{"formula": "cubic zinc orthoperiodate (Zn₅I₂O₁₂)", "sg": "Pn3̄", "xc": "an optimally tuned hybrid (PBE-based)", "tuned share of exact exchange at short range [%]": 26.0, "spread of the Wannier function that it's tuned on [Å²]": 0.87}